Computed values

DFT-HSE06 predicts that yttrium incorporated on the zirconium sublattice next to tungsten incorporated on the hafnium sublattice (Y<sub>Zr</sub>–W<sub>Hf</sub>) in ordered Hf<sub>0.5</sub>Zr<sub>0.5</sub>O<sub>2</sub> (space group Pc, no. 7) (polar orthorhombic phase, Hf and Zr in alternate (001) planes, charge -1, spin 1, about C1 symmetry, nucleus: O with 1 W at 2.10 Å, 2 Zr at 2.15 to 2.30 Å and 1 Hf at 2.22 Å, 2.1 Å from the atom with the most spin) has an oxygen-17 hyperfine interaction tensor eigenvalue closest to zero of 0.73 MHz, a ¹⁷O principal hyperfine coupling constant (middle by magnitude) of -1.81 MHz, an oxygen-17 hyperfine interaction tensor eigenvalue farthest from zero of 5.12 MHz and a core correction A<sub>1c</sub> to the ¹⁷O Fermi-contact hyperfine coupling of 1.23 MHz.